First-principles data

| Compound | Space group | Theory | Remark | Energy of mixing from Ag2ZnGeS4 and Ag2ZnGeSe4 in the I-42m structure [meV/atom] |
|---|---|---|---|---|
| Ag$_{2}$ZnGeSe$_{2}$S$_{2}$ | C2 | DFT-LDA | doubtful: it includes the strain energy of another functional's geometry | 0.603 |